| Formula | Symmetry | System | Theory | Calculated bandgap [eV] |
|---|---|---|---|---|
| CrPd2Ag | P4/mmm | - | HISS | 0.0 |
| InGa2P3 | C2 | - | PBEsol | 1.3 |
| BaAuGa2 | Cmcm | - | HSE06 | 0.0 |
| LuScInF7 | Immm | - | B3LYP | 5.5 |
| Sc6RhAs2 | P-62m | (10-10)-oriented surface, slab thickness = 12.7 Å | HSE06 | 0.0 |
| AgInTeSe | I2_12_12_1 | - | LDA | 0.0 |
| In2STe2 | Imm2 | (100)-oriented surface, slab thickness = 4.4 Å | HSE06 | 2.5 |
| ordered TlBr0.8I0.2 | C2/m | (100)-oriented surface, slab thickness = 6.8 Å | HSE06 | 3.1 |
| W4MoS6Te4 | Cm | nanosheet, 1-layer slab | HSE06+D3(BJ) | 1.8 |
| InSbTe2 | R-3m | (10-10)-oriented surface, slab thickness = 6.4 Å | HISS | 0.5 |
| InGaPSb | Pmm2 | - | HSE06 | 0.6 |
| HfNbCSn | - | (10-10)-cut slab, approx. thickness 8 Å, Al instead of the outermost Sn | HSE06 | 0.0 |